First-principles data

r²SCAN with semicore states predicts that an O atom (bonded to 1 In and 2 Ga at 1.83 to 2.15 Å) in amorphous InGaZnO4 (defect-free, quenched sample 6) (remark: such values missed their lab check; a learned potential made the glass) has a ¹⁷O QCC (C_Q) of 5.44 MHz.